{"compound": "pristine TiN(100)", "system": "one impact of a neutral 5 eV Cl atom, normal incidence, on a line 1.08 Å from N at the top and 1.12 Å from Ti 0.2 Å below the top, slab at 0 K, depth measured down from the highest host atom, negative above it", "method": "r2SCAN molecular dynamics", "remark": "one trajectory, not a mean", "distance from the projectile to its nearest atom (at 1.3 fs) [Å]": 3.39, "distance from the projectile to its nearest atom (at 10.8 fs) [Å]": 2.84, "distance from the projectile to its nearest atom (at 20.3 fs) [Å]": 2.33, "distance from the projectile to its nearest atom (at 34.3 fs) [Å]": 1.80, "distance from the projectile to its nearest atom (at 58.7 fs) [Å]": 2.41, "distance from the projectile to its nearest atom (at 75.8 fs) [Å]": 2.67}
{"compound": "bare monoclinic HfO2(-111)", "system": "one impact of a neutral 25 eV O atom, incident along the normal, on a line that passes 0.80 Å from O 1.2 Å below the top and 1.59 Å from Hf 1.2 Å below the top, slab at 0 K, depths below the host's highest atom, negative above it", "method": "r2SCAN molecular dynamics", "remark": "one trajectory, not a mean", "distance from the projectile to its nearest atom (at 19.4 fs) [Å]": 1.06, "distance from the projectile to its nearest atom (at 23.8 fs) [Å]": 1.40, "distance from the projectile to its nearest atom (at 40.4 fs) [Å]": 1.42, "distance from the projectile to its nearest atom (at 70.1 fs) [Å]": 1.76, "distance from the projectile to its nearest atom (at 105.3 fs) [Å]": 2.19, "distance from the projectile to its nearest atom (at 218.6 fs) [Å]": 1.86}
{"compound": "reconstructed β-Si3N4(0001) without any termination", "system": "one impact of a neutral 25 eV H atom, incidence along the surface normal, impact parameter 1.78 Å with respect to N at 0.8 Å depth and 0.46 Å with respect to Si at 1.9 Å depth, surface temperature 0 K, depth counted downward from the top host atom", "method": "r2SCAN molecular dynamics", "remark": "one trajectory, not a mean", "distance from the projectile to its nearest atom (at 5.2 fs) [Å]": 0.99, "distance from the projectile to its nearest atom (at 6.2 fs) [Å]": 1.40, "distance from the projectile to its nearest atom (at 10.2 fs) [Å]": 1.41, "distance from the projectile to its nearest atom (at 15.2 fs) [Å]": 1.65, "distance from the projectile to its nearest atom (at 20 fs) [Å]": 1.82, "distance from the projectile to its nearest atom (at 23.8 fs) [Å]": 3.02}